compound  space group  system  functional  remark  site spin magnetisation (Voronoi-cell integration) [electrons]
β-Si<sub>3</sub>N<sub>4</sub>  P6<sub>3</sub>/m  V<sub>Si</sub>–V<sub>N</sub> pair, charge 0, spin 1/2, on the N site with 3 Si at a mean 1.73 Å, about Cs symmetry, nucleus: Si with 4 N at 1.70 to 1.77 Å, 3.41 Å from the atom with the most spin, mean of 2 alike  PBEsol on HSE06 geometries  -  0.001
c-Si  -  F<sub>i</sub>–Au<sub>Si</sub> pair, charge -1, spin 1/2, about Cs symmetry, nucleus: Si with 4 Si at 2.35 to 2.36 Å, 3.79 Å from the atom with the most spin  r²SCAN on HSE06 geometries  sensitive to the k-mesh  0.034